Calculated properties

DD-PBE0 on HSE06 geometries run on sinoite (Si₂N₂O), Al-O pair (Al_{Si}–O_{N}), charge +1, spin 1/2, about C1 symmetry, nucleus: O with 2 Si at 1.61 to 1.64 Å, 2.72 Å from the atom with the most spin finished: a_iso(¹⁷O) = -4.12 MHz, electron–nuclear dipolar coupling constant T for ¹⁷O (A∥ = A_iso + 2T) = -5.23 MHz, eQV_zz/h at the ¹⁷O nucleus = -5.43 MHz, Voronoi spin population of the atom = 0.027 electrons
r²SCAN ΔSCF run on amorphous InGaZnO_x (In/Ga/Zn molar ratio 1/3/2), O atom (neighbours Ga at 1.86 Å (which has 4 O), Zn at 2.03 Å (4 O), Zn at 2.11 Å (4 O), In at 2.27 Å (6 O)), defect-free quenched configuration #8 (remark: not checked against measurements; a learned potential made the glass) finished: ΔBE(O 1s) relative to the O mean in the defect-free film = 0.15 eV
HSE06 on r²SCAN+rVV10 geometries run on anatase TiO₂ co-doped with 2 La and 1 W on Ti sites per 16 formula units, most stable configuration found, fully relaxed cell, P1 symmetry (remark: not checked against measurements) finished: computed VBM–CBM gap = 3.55 eV
HSE06 run on anatase (TiO₂), substitutional Co impurity at the Ti site, total magnetic moment 3 μB for q = +2 and 2 μB for q = +1, metastable configuration at q = +1 (remark: the same atoms are lower as another defect; the spin is unsure; such values missed their lab check) finished: E(q = +2, R_eq of q = +1) − E(q = +2, R_eq of q = +2) = 0.72 eV, dimensionless Huang–Rhys coupling constant S for the defect relaxing in charge state +2 from its charge +1 geometry = 15, effective vibrational energy ħΩ of the charge +2 state along the +2/+1 configuration coordinate = 39 meV, E(q = +1, R_eq of q = +2) − E(q = +1, R_eq of q = +1) = 0.82 eV, dimensionless Huang–Rhys coupling constant S for the defect relaxing in charge state +1 from its charge +2 geometry = 16, effective vibrational energy ħΩ of the charge +1 state along the +2/+1 configuration coordinate = 41 meV
r²SCAN+rVV10 run on a (111) superlattice of perovskite CaTiO3 and CaZrO3, 3 and 1 cation planes in turn, stress-free, space group P21/c, pseudocubic axes a ≤ b ≤ c (remark: this method missed its lab check) finished: soft phonon frequency for polarization along a = 103 cm⁻¹, soft-mode frequency along the b axis = 94 cm⁻¹, soft-mode frequency along the c axis = 94 cm⁻¹, a-axis soft-mode contribution normalized to the a-axis ionic dielectric constant = 0.24, b-axis soft-mode contribution normalized to the b-axis ionic dielectric constant = 0.12, c-axis soft-mode contribution normalized to the c-axis ionic dielectric constant = 0.12
DD-PBE0 on r²SCAN geometries run on an extra Mo atom in amorphous Na2Si2O5, charge +1, Fermi level at mid-gap, mean over cells' lowest sites (remark: not checked against measurements; a learned potential made the glass) finished: insertion energy relative to an isolated Mo atom = -2.83 eV
PBEsol on r²SCAN geometries run on V₂N in No. 162, Mn interstitial (remark: not checked against measurements) finished: solution energy of Mn relative to bulk Mn = 3.72 eV
r²SCAN+rVV10 run on bare NiSi(010), in the setting Pnma, whose b is the shortest axis, surface Ni atom (bonded to H and 4 Si, and to C and B of the adsorbate; 0.2 Å above the adsorbate-free surface's top heavy atom) beside intact adsorbed BMe3, coverage 0.89 per nm² (remark: the thin slab distorts; the surface is metastable, as it has a lower form) finished: Ni–H bond length = 1.80 angstrom, d_min(Ni–Si) = 2.26 angstrom, longest Ni-Si bond distance = 2.39 angstrom, Ni–C bond length to the adsorbate = 2.22 angstrom, Ni–B bond length to the adsorbate = 2.25 angstrom
rev-vdW-DF2 run on surface reaction cyclo[C(CH₂O)CHCHCHCH](ads) → cyclo[C(CHO)CHCHCHCH](ads) + H(ads) on Pt(111) (remark: not checked against measurements) finished: energy change of the surface reaction, each species adsorbed on its own = -0.48 eV
r2SCAN run on cubic Y₂O₃ in No. 206, Ti interstitial, minimum-energy geometry along the jump path (remark: not checked against measurements) finished: relaxation volume (charge state +2, electron reservoir at the VBM) = 9.1 Å³, relaxation volume for q = +2, E_F at the CBM = 17.8 Å³
PBEsol run on GaAs in F-43m, ordered alloy with Ge on 1 of 8 Ga sites, neutral Ga7GeAs8 cell of symmetry F-43m, in shear on (111) along [11-2], other stresses relaxed finished: shear component of the Cauchy stress at an imposed shear strain of 21% = 3.29 GPa, shear component of the Cauchy stress at an imposed shear strain of 24.5% = 3.65 GPa, shear component of the Cauchy stress at an imposed shear strain of 28% = 3.94 GPa, shear component of the Cauchy stress at an imposed shear strain of 31.5% = 4.09 GPa, shear component of the Cauchy stress at an imposed shear strain of 33.4% = 4.10 GPa, shear component of the Cauchy stress at an imposed shear strain of 35% = 4.09 GPa
LAK on r²SCAN geometries run on amorphous InGaZnO_x (In/Ga/Zn molar ratio 3/2/1), Ga atom (bonded to 4 O and 1 H; to 5 O without the defect; 1.74 Å from the defect) at an O vacancy holding one H (charge -1; as H on metal; the missing O was bonded to 1 In, 1 Ga and 1 Zn; nearest metals In at 1.9 Å, Ga at 2.0 Å, Zn at 2.4 Å, In at 2.5 Å and Ga at 3.0 Å) (remark: such values missed their lab check; a learned potential made the glass; it may ionize in a larger cell; metals trap two of the electrons, and in HSE06 such forms are almost never as stable as charge +1; includes a lasting rearrangement of the glass) finished: gallium-71 quadrupolar coupling C_Q = -13.4 MHz
r2SCAN run on TaN in P-62m, ε-phase structure, in tension along [0001], other stresses relaxed (remark: past the first instability in r2SCAN) finished: elastic strain energy per atom under a tensile strain of 20% = 557.5 meV per atom, elastic strain energy per atom under a tensile strain of 22.5% = 671.4 meV per atom, elastic strain energy per atom under a tensile strain of 25% = 790.6 meV per atom, elastic strain energy per atom under a tensile strain of 27.5% = 914.1 meV per atom, elastic strain energy per atom under a tensile strain of 30% = 1041.0 meV per atom, elastic strain energy per atom under a tensile strain of 32.5% = 1169.9 meV per atom
HSE06 run on h-BN, B-B pair (B_{N}–B_{N}), at the measured lattice, charge -1, spin 1/2, about Cs symmetry, nucleus: N with 3 B at 1.44 to 1.45 Å, 3.61 Å from the atom with the most spin, mean of 2 alike finished: ¹⁴N A-tensor eigenvalue of smallest magnitude = 0.92 MHz, principal component of A(¹⁴N) with the second-largest magnitude = 0.95 MHz, largest-magnitude principal value of the ¹⁴N hyperfine tensor = 2.25 MHz, core-polarization correction to the ¹⁴N Fermi-contact hyperfine coupling = -0.35 MHz
CCSD(T)//ωB97X-D3(BJ) run on vapor-phase Ge(GeH₃)Cl₃ splitting into neutral GeCl₃ and GeH₃ fragments (remark: not checked against measurements) finished: bond cleavage energy at 0 K = 2.95 eV
HSE06 on r²SCAN geometries run on non-crystalline InGaZnO₄ formed by cooling at 3 kelvin per picosecond, O atom (bonded to 1 Ga and 3 Zn; 3.26 Å from the defect) at an O vacancy with one H 3.6 Å away (charge -1; as H on metal; the missing O was bonded to 2 In and 1 Zn; the metals nearest to the vacant site are Zn at 1.4 Å, Ga at 1.5 Å, In at 2.4 Å, Zn at 2.9 Å and Zn at 3.5 Å) (remark: such values missed their lab check; a learned potential made the glass; metals trap two of the electrons, and in HSE06 such forms are almost never as stable as charge +1; the sign means little, as η is near 1) finished: ¹⁷O C_Q = -2.66 MHz